Calculated properties

According to PBEsol, a periodic (110) heterostructure of rutile-structured TiO2 and GeO2 (1 and 3 cation planes in turn, stress-free, space group Pmm2, the ideal rutile cell's axes a ≤ b) (remark: the same calculation in PBEsol on the r2SCAN+rVV10 structure missed its lab check) has an optical permittivity along a of 4.99, an optical permittivity along b of 4.99 and an optical permittivity along c of 5.68.
At the LDA level, Zr-substituted perovskite SrTiO3 (4 Zr on Ti sites per 8 formula units) (single SQS, fully relaxed, space group Cc, pseudocubic a ≤ b ≤ c) (remark: the same calculation in PBEsol on the r2SCAN+rVV10 structure missed its lab check) shows an optical permittivity along a of 5.27, an optical permittivity along b of 5.22 and an optical permittivity along c of 5.22.
According to PBEsol on r2SCAN+rVV10 geometries, perovskite SrSnO3 ((001) film at +2% biaxial strain, space group Pnma, pseudocubic axes a ≤ b) (remark: this method missed its lab check) has an optical permittivity along a of 4.59, an optical permittivity along b of 4.59 and an optical permittivity along c of 4.50.
At the r2SCAN+rVV10 level, the rutile polymorph of TiO2 (stress-free, space group P42/mnm, the ideal rutile cell's axes a ≤ b) (remark: not checked against measurements; from finite fields, so perhaps 2-3% low) shows an optical permittivity along a of 6.35, an optical permittivity along b of 6.35 and an optical permittivity along c of 7.63.
At the PBEsol level, perovskite CaTiO3 with 1 Sc for Ti and 1 F for O in 8 formula units (lowest arrangement found, stress-free, space group P1, pseudocubic axes a ≤ b ≤ c) (remark: the same calculation in PBEsol on the r2SCAN+rVV10 structure missed its lab check) shows an optical permittivity along a of 5.78, an optical permittivity along b of 5.81 and an optical permittivity along c of 5.55.
According to LDA, a (110) rs-MgO/rs-CaO SL (alternating 1 and 1 cation layers, zero stress, space group P4/mmm, pseudocubic axes with a ≤ b) (remark: the same calculation in PBEsol on the r2SCAN+rVV10 structure missed its lab check) has an optical permittivity along a of 3.68, an optical permittivity along b of 3.68 and an optical permittivity along c of 3.64.
At the PBEsol level, rutile TiO2 ((101) film strained 50% of the way to the lattice of RuO2, space group P21/c, the ideal rutile cell's axes) (remark: the same calculation in PBEsol on the r2SCAN+rVV10 structure missed its lab check) shows an optical permittivity along a of 7.46, an optical permittivity along b of 7.35 and an optical permittivity along c of 8.81.
At the PBEsol on r2SCAN+rVV10 geometries level, anatase TiO2 co-doped with 1 Be on Ti and 2 F on O sites per 8 formula units (lowest-energy configuration found, zero stress, space group P1, axes of the ideal anatase cell with a ≤ b) (remark: this method missed its lab check) shows an optical permittivity along a of 6.05, an optical permittivity along b of 5.53 and an optical permittivity along c of 5.44.
At the PBEsol level, Ruddlesden-Popper Sr3Hf2O7 ((001) film at 0% biaxial strain, space group Cmc21, the ideal Ruddlesden-Popper cell's axes a ≤ b) (remark: the same calculation in PBEsol on the r2SCAN+rVV10 structure missed its lab check) shows an optical permittivity along a of 4.22, an optical permittivity along b of 4.22 and an optical permittivity along c of 4.19.
At the PBEsol on r2SCAN+rVV10 geometries level, anatase TiO2 co-doped with 2 La and 1 Mo on Ti sites per 8 formula units (lowest-energy configuration found, zero stress, space group P1, axes of the ideal anatase cell with a ≤ b) (remark: this method missed its lab check; the anatase cell is probably only metastable; the anatase cell is partly reconstructed) shows an optical permittivity along a of 5.37, an optical permittivity along b of 5.69 and an optical permittivity along c of 5.04.
At the PBEsol level, a periodic (110) heterostructure of rutile-structured TiO2 and SiO2 (2 and 2 cation planes in turn, stress-free, space group Pma2, the ideal rutile cell's axes a ≤ b) (remark: the same calculation in PBEsol on the r2SCAN+rVV10 structure missed its lab check) shows an optical permittivity along a of 5.28, an optical permittivity along b of 5.28 and an optical permittivity along c of 6.36.
At the LDA level, rutile-type TiO2 with 1 substitutional Al on the Ti sublattice and 1 interstitial Li per 16-formula-unit cell (minimum-energy configuration among those examined, no residual stress, sp. gr. Cm, rutile parent-cell axes (a ≤ b)) (remark: the same calculation in PBEsol on the r2SCAN+rVV10 structure missed its lab check; the rutile cell can't hold a distortion that may lower it) shows an optical permittivity along a of 6.70, an optical permittivity along b of 6.71 and an optical permittivity along c of 8.08.